Simulation summary

Task: estimate the PBE+D3(BJ) result for MoWS4 (C2/m).
Answer: reciprocal of the direction-averaged inverse hole effective mass 0.681 m_e

Task: estimate the AM05 result for monoclinic ZrSi2O6 (C2).
Answer: reciprocal of the direction-averaged inverse hole effective mass 4.211 m_e